We ran r²SCAN on a (10-12) grain boundary in ruthenium with oxygen occupying interstitial position 3 and found that its segregation energy per defect is -1.00 eV and its grain-boundary free volume is 0.604 angstrom.
We ran r2SCAN (on a learned potential's structure, coarse mesh) on a (11-22) grain boundary in Ru with C in hole 1 and O in hole 3 and found that its segregation energy per defect is -0.68 eV and its boundary energy γ is -0.14 J m-2.
When the Σ5(310) grain boundary of Rh doped interstitially with B at site 2 is calculated with PET-MAD (a learned potential), the segregation energy per defect is -1.06 eV and the grain-boundary free volume is 0.502 angstrom.
When a Σ9(114) grain boundary in Cu with O at interstitial site 1 is calculated with PET-MAD (a learned potential, relaxed ang: 6.5), the segregation energy per defect is -0.64 eV, the boundary energy γ is 0.31 J m-2 and the grain-boundary free volume is 0.460 angstrom.